- tetragonal CuNiMnO₄ [P4₃22]: r²SCAN+U volumetric mass density 5.67 g/cm3, energy relative to the most stable decomposition products 42 meV atom⁻¹
- monoclinic AsTe₂ [C2]: optB86b-vdW magnetization M 0.00 Bohr magnetons per atom